Computed values

At the DFT (r2SCAN) level, La₂CuPtO₆ (P2₁/c) shows a Js of 0.092 T.

According to DFT (r2SCAN), Nb₂Cr₃Mn (R3̄m) has a Js of 0.38 T and a spin polarisation P(EF) of 32 %.

At the DFT (r2SCAN) level, Co₁₂In₄C₃ (P4/mmm) shows a Js of 0.13 T and a spin polarisation P(EF) of 2 %.

At the r²SCAN+rVV10 level, K₂MnSe₃ (C2/c) shows a Js of 0.21 T and a spin polarisation P(EF) of 96 %.